Computed values

| compound | case | theory | remark | work function change upon adsorption [eV] | size of the Hirshfeld-partitioned spin moment on the adsorbed species [μ_B] |
|---|---|---|---|---|---|
| CO adsorbed on bare Ti(0001) | coverage 0.84 per nm², intact | r2SCAN+rVV10 | the slab's magnetism is unchecked; the slab's magnetism is probably much exaggerated | 0.10 | 0.03 |